Calculated properties

Q: What does HSE06 give for the XPS O 1s signal of AgAlSi2O6 (C2/c)?
A: The EB referred to the valence-band maximum (VBM) is 528.72 eV.

Task: estimate the r²SCAN+U and HSE06 result for Mn2Sn3O8 (C2/m).
Answer: strongest infrared line wavenumber 451 cm^-1, integrated IR intensity (strongest peak) 1374 km/mol, total IR intensity 7842 km/mol and largest ωLO among the polar modes 678 cm^-1